Computed values

## CdI2, ultrathin sheet
PBE+D3 results
IP: 6.31 eV

## GeBiSbSe4, sheet
r²SCAN results
remark: doubtful
IP: 5.80 eV

## WS2, ultrathin sheet
HSE06+SOC results
IP: 5.89 eV

## ordered AlSe0.5S0.5, ultrathin sheet, with the lattice vectors of Ga2SeS
r²SCAN results
IP: 6.15 eV

## BiScSTe2, ultrathin sheet, +3% in-plane biaxial strain
PBE results
remark: doubtful
IP: 6.09 eV

## PbAsSe, sheet
r²SCAN results
IP: 5.98 eV

## ordered Mo0.5W0.5S2, ultrathin sheet, +3% in-plane biaxial strain
LDA results
IP: 5.93 eV

## SnScSbTe4, sheet
HSEsol results
remark: doubtful
IP: 4.72 eV

## ordered GeS0.5Se0.5, ultrathin sheet
PBE results
IP: 4.35 eV

## ZrS2, ultrathin sheet
LDA results
IP: 6.49 eV

## GeBi2S2Te2, ultrathin sheet, +0.5% in-plane biaxial strain
RPBE results
remark: doubtful
IP: 5.22 eV

## PtSSe, sheet, +3% biaxial strain in its plane
LDA results
IP: 6.03 eV

## SnS2, ultrathin sheet, uniaxial strain of +4% parallel to the shortest primitive vector
PBEsol0 results
IP: 7.79 eV

## GaS, ultrathin sheet, -1.2% in-plane biaxial strain
RPBE results
IP: 6.22 eV

## SnSSe, ultrathin sheet
HSE06 results
remark: doubtful
IP: 6.49 eV

## Bi3SbSe6, ultrathin sheet
HSE06@PBE results
IP: 6.03 eV